When YRh2B2C (I4/mmm) is calculated with r²SCAN, the a-axis plasma energy is 4.8 eV and the plasma frequency ω_p along c is 4.4 eV.

When Ni5Al3 (Cmmm) is calculated with r²SCAN, the free-carrier plasma frequency is 4.1 eV, the r.m.s. band velocity at the Fermi level is 0.40 ×10⁶ m/s, the D(E_F) including both spins is 0.47 per eV per atom, the electron-phonon coupling strength is 0.19, the electron-phonon coupling parameter for transport is 0.20 and the median phonon energy weighted by α_tr²F(ω)/ω is 22 meV.

We ran r²SCAN on Pd5ZnS (P4/mmm) and found that its free-carrier plasma frequency is 2.9 eV, its r.m.s. band velocity at the Fermi level is 0.38 ×10⁶ m/s, its ħω_ln is 12 meV, its ħω̄_2 is 17 meV, its λ⟨(ħω)²⟩ is 94 meV² and its phonon energy ħω where cumulative λ(ω) reaches λ/2 is 12 meV.

We ran r²SCAN on La2RhIrB2N2 (P-4m2) and found that its free-carrier plasma frequency is 3.7 eV, its r.m.s. band velocity at the Fermi level is 0.63 ×10⁶ m/s, its D(E_F) including both spins is 0.18 per eV per atom, its electron-phonon coupling strength is 0.26, its electron-phonon coupling parameter for transport is 0.25 and its median phonon energy weighted by α_tr²F(ω)/ω is 26 meV.

When YZnSn (P63/mmc) is calculated with r²SCAN, the free-carrier plasma frequency is 2.2 eV, the r.m.s. band velocity at the Fermi level is 0.53 ×10⁶ m/s, the D(E_F) including both spins is 0.15 per eV per atom, the electron-phonon coupling strength is 0.14, the electron-phonon coupling parameter for transport is 0.14 and the median phonon energy weighted by α_tr²F(ω)/ω is 15 meV.

We ran PBEsol on CoPt5 (P4/mmm) and found that its plasma frequency of the majority-spin carriers is 5.0 eV, its density of states at the Fermi energy in the majority spin channel is 0.75 per eV per atom, its majority-spin electron–phonon coupling constant λ is 0.41, its spin-resolved λ_tr for the majority channel is 0.45, its spin-resolved plasma frequency (minority channel) is 4.6 eV and its minority-spin density of states at the Fermi level is 0.74 per eV per atom.

We ran PBEsol on TiNiSi-type MnCoSi and found that its plasma frequency of the majority-spin carriers is 1.8 eV, its density of states at the Fermi energy in the majority spin channel is 0.28 per eV per atom, its majority-spin electron–phonon coupling constant λ is 0.20, its spin-resolved λ_tr for the majority channel is 0.20, its spin-resolved plasma frequency (minority channel) is 1.6 eV and its minority-spin density of states at the Fermi level is 0.59 per eV per atom.

When ZrPtAl (P-62c) is calculated with PBEsol + spin-orbit coupling, the a-axis plasma energy is 1.1 eV and the plasma frequency ω_p along c is 2.7 eV.

We ran PBEsol + spin-orbit coupling on Sr2IrPt3Al4 (P-4m2) and found that its free-carrier plasma frequency is 3.7 eV, its r.m.s. band velocity at the Fermi level is 0.46 ×10⁶ m/s, its D(E_F) including both spins is 0.48 per eV per atom, its electron-phonon coupling strength is 0.34, its electron-phonon coupling parameter for transport is 0.35 and its median phonon energy weighted by α_tr²F(ω)/ω is 12 meV.

We ran r²SCAN on Ca3Ga5 (Cmcm) and found that its free-carrier plasma frequency is 2.9 eV, its r.m.s. band velocity at the Fermi level is 0.55 ×10⁶ m/s, its ħω_ln is 16 meV, its ħω̄_2 is 18 meV, its λ⟨(ħω)²⟩ is 79 meV² and its phonon energy ħω where cumulative λ(ω) reaches λ/2 is 17 meV.

We ran r²SCAN on 4H-Ag (P6_3/mmc) and found that its a-axis plasma energy is 9.2 eV and its plasma frequency ω_p along c is 9.2 eV. Measurements on Ag (Fm-3m) find a plasma energy of 8.81 eV and a plasma energy of 9.1 eV (Drude model parameter).

When CaNi2Si (P63/mmc) is calculated with r²SCAN, the free-carrier plasma frequency is 5.6 eV, the r.m.s. band velocity at the Fermi level is 0.61 ×10⁶ m/s, the ħω_ln is 20 meV, the ħω̄_2 is 23 meV, the λ⟨(ħω)²⟩ is 180 meV² and the phonon energy ħω where cumulative λ(ω) reaches λ/2 is 20 meV.

We ran r²SCAN on CaCu2Ge2 (I4/mmm) and found that its free-carrier plasma frequency is 6.0 eV, its r.m.s. band velocity at the Fermi level is 0.90 ×10⁶ m/s, its D(E_F) including both spins is 0.29 per eV per atom, its electron-phonon coupling strength is 0.31, its electron-phonon coupling parameter for transport is 0.31 and its median phonon energy weighted by α_tr²F(ω)/ω is 16 meV.

We ran r²SCAN on La5AsTe4 (I4/mmm) and found that its free-carrier plasma frequency is 3.9 eV, its r.m.s. band velocity at the Fermi level is 0.58 ×10⁶ m/s, its D(E_F) including both spins is 0.57 per eV per atom, its electron-phonon coupling strength is 0.37, its electron-phonon coupling parameter for transport is 0.43 and its median phonon energy weighted by α_tr²F(ω)/ω is 10 meV.

We ran r²SCAN on Ba3GaAlGe2 (Imm2) and found that its free-carrier plasma frequency is 2.1 eV, its r.m.s. band velocity at the Fermi level is 0.39 ×10⁶ m/s, its ħω_ln is 11 meV, its ħω̄_2 is 14 meV, its λ⟨(ħω)²⟩ is 71 meV² and its phonon energy ħω where cumulative λ(ω) reaches λ/2 is 11 meV.

When Zr3TiN4 (R-3m) is calculated with r²SCAN, the free-carrier plasma frequency is 7.0 eV, the r.m.s. band velocity at the Fermi level is 0.79 ×10⁶ m/s, the ħω_ln is 29 meV, the ħω̄_2 is 37 meV, the λ⟨(ħω)²⟩ is 1200 meV² and the phonon energy ħω where cumulative λ(ω) reaches λ/2 is 26 meV.

We ran PBEsol + spin-orbit coupling on sudburyite (PdSb) (P6_3/mmc) and found that its a-axis plasma energy is 6.6 eV and its plasma frequency ω_p along c is 6.4 eV.

We ran r²SCAN on CaMgAg (Pnma) and found that its free-carrier plasma frequency is 4.8 eV, its r.m.s. band velocity at the Fermi level is 0.65 ×10⁶ m/s, its ħω_ln is 13 meV, its ħω̄_2 is 17 meV, its λ⟨(ħω)²⟩ is 71 meV² and its phonon energy ħω where cumulative λ(ω) reaches λ/2 is 15 meV.

When YAuAl3 (I4mm) is calculated with PBEsol + spin-orbit coupling, the free-carrier plasma frequency is 4.0 eV, the r.m.s. band velocity at the Fermi level is 0.71 ×10⁶ m/s, the ħω_ln is 14 meV, the ħω̄_2 is 21 meV, the λ⟨(ħω)²⟩ is 110 meV² and the phonon energy ħω where cumulative λ(ω) reaches λ/2 is 12 meV.

When LaPd2Al2 (P4/nmm) is calculated with r²SCAN, the free-carrier plasma frequency is 4.3 eV, the r.m.s. band velocity at the Fermi level is 0.43 ×10⁶ m/s, the ħω_ln is 7.0 meV, the ħω̄_2 is 14 meV, the λ⟨(ħω)²⟩ is 190 meV² and the phonon energy ħω where cumulative λ(ω) reaches λ/2 is 7.9 meV.

When SrNi2P2 (I4/mmm) is calculated with r²SCAN, the free-carrier plasma frequency is 4.9 eV, the r.m.s. band velocity at the Fermi level is 0.52 ×10⁶ m/s, the D(E_F) including both spins is 0.58 per eV per atom, the electron-phonon coupling strength is 0.60, the electron-phonon coupling parameter for transport is 0.67 and the median phonon energy weighted by α_tr²F(ω)/ω is 14 meV.

We ran r²SCAN on La8As4Se3S (R-3m) and found that its free-carrier plasma frequency is 3.9 eV, its r.m.s. band velocity at the Fermi level is 0.67 ×10⁶ m/s, its D(E_F) including both spins is 0.38 per eV per atom, its electron-phonon coupling strength is 0.25, its electron-phonon coupling parameter for transport is 0.29 and its median phonon energy weighted by α_tr²F(ω)/ω is 14 meV.

We ran PBEsol + spin-orbit coupling on TaV4W (F-43m) and found that its free-carrier plasma frequency is 3.5 eV, its r.m.s. band velocity at the Fermi level is 0.49 ×10⁶ m/s, its ħω_ln is 27 meV, its ħω̄_2 is 31 meV, its λ⟨(ħω)²⟩ is 140 meV² and its phonon energy ħω where cumulative λ(ω) reaches λ/2 is 31 meV.

We ran r²SCAN on MgTiRh (P4/nmm) and found that its free-carrier plasma frequency is 3.3 eV, its r.m.s. band velocity at the Fermi level is 0.36 ×10⁶ m/s, its ħω_ln is 23 meV, its ħω̄_2 is 26 meV, its λ⟨(ħω)²⟩ is 190 meV² and its phonon energy ħω where cumulative λ(ω) reaches λ/2 is 27 meV.

When Y2CoGa8 (P4/mmm) is calculated with r²SCAN, the free-carrier plasma frequency is 5.1 eV, the r.m.s. band velocity at the Fermi level is 0.73 ×10⁶ m/s, the D(E_F) including both spins is 0.33 per eV per atom, the electron-phonon coupling strength is 0.45, the electron-phonon coupling parameter for transport is 0.48 and the median phonon energy weighted by α_tr²F(ω)/ω is 12 meV.

We ran r²SCAN on ScMg2Rh3 (P-3m1) and found that its free-carrier plasma frequency is 6.0 eV, its r.m.s. band velocity at the Fermi level is 0.73 ×10⁶ m/s, its ħω_ln is 17 meV, its ħω̄_2 is 21 meV, its λ⟨(ħω)²⟩ is 60 meV² and its phonon energy ħω where cumulative λ(ω) reaches λ/2 is 16 meV.

We ran PBEsol + spin-orbit coupling on LuPtIn (P-62m) and found that its a-axis plasma energy is 2.8 eV and its plasma frequency ω_p along c is 4.8 eV.

When L11 PtCu is calculated with r²SCAN, the a-axis plasma energy is 8.0 eV and the plasma frequency ω_p along c is 5.0 eV.

When BaMg2GaSi (I4mm) is calculated with r²SCAN, the free-carrier plasma frequency is 3.7 eV, the r.m.s. band velocity at the Fermi level is 0.65 ×10⁶ m/s, the ħω_ln is 16 meV, the ħω̄_2 is 20 meV, the λ⟨(ħω)²⟩ is 110 meV² and the phonon energy ħω where cumulative λ(ω) reaches λ/2 is 14 meV.

When InSnSb (P3m1) is calculated with r²SCAN, the free-carrier plasma frequency is 6.0 eV, the r.m.s. band velocity at the Fermi level is 1.08 ×10⁶ m/s, the D(E_F) including both spins is 0.35 per eV per atom, the electron-phonon coupling strength is 0.65, the electron-phonon coupling parameter for transport is 0.62 and the median phonon energy weighted by α_tr²F(ω)/ω is 9.2 meV.

When FeB-type TiSi (Pnma) is calculated with r²SCAN, the free-carrier plasma frequency is 2.5 eV, the r.m.s. band velocity at the Fermi level is 0.38 ×10⁶ m/s, the D(E_F) including both spins is 0.23 per eV per atom, the electron-phonon coupling strength is 0.12, the electron-phonon coupling parameter for transport is 0.12 and the median phonon energy weighted by α_tr²F(ω)/ω is 29 meV.

When Y4PdAl (F-43m) is calculated with r²SCAN, the free-carrier plasma frequency is 1.6 eV, the r.m.s. band velocity at the Fermi level is 0.17 ×10⁶ m/s, the ħω_ln is 12 meV, the ħω̄_2 is 14 meV, the λ⟨(ħω)²⟩ is 100 meV² and the phonon energy ħω where cumulative λ(ω) reaches λ/2 is 11 meV.